| Compound | Case | Theory | Remark | Result |
|---|---|---|---|---|
| H-covered Si(110) with one adatom bound to each topmost Si | etch step (*Si)(*SiH)2SiH + MeOH(g) → (*Si)(*SiH)2Si(OCH3) + H2(g) (MeOH replacing H), A$_{cell}$ = 1.25 nm² | rev-vdW-DF2//r2SCAN+rVV10 | r2SCAN+rVV10 missed its lab check on barriers | intrinsic activation barrier (referenced to the adsorbed reactants) 1.45 eV; transition-state energy relative to the separated reactants 1.24 eV; reverse barrier from the adsorbed products 2.02 eV; effective barrier (largest energy rise from an earlier to a later state along the pathway, including desorption) 1.45 eV |
| (101) surface of α-cristobalite SiO$_2$ with a single-silanol density of 4.9 nm⁻² | etch step (*O)3Si(SH) + HCl(g) → (*O)2SiCl(SH) + *OH (HCl breaking the Si-O back bond), A$_{cell}$ = 1.63 nm² | r2SCAN+rVV10 | this method missed its lab check on barriers | intrinsic activation barrier (referenced to the adsorbed reactants) 1.72 eV; transition-state energy relative to the separated reactants 1.31 eV; reverse activation barrier 0.39 eV |